First-principles data

* ScAlInGaO6 [R3]: SevenNet-0 (machine-learned potential) formation energy -2.48 eV/atom
* Rb2NaScBr6 [I4/m], neutral native bromine interstitial (Br_i), 30-atom simulation cell, with respect to the elemental phases: PBEsol formation energy 0.91 eV
* Ti2NbGe2(100) slab [P4/mbm], 13.6 Å slab: r2SCAN+D3(BJ) density of states within about 0.2 eV of the Fermi level 0.695 states/eV per atom
* Sc6Ge2PTe3(010) slab [C2/m], 17.7 Å slab: PBEsol surface energy 1.29 J/m2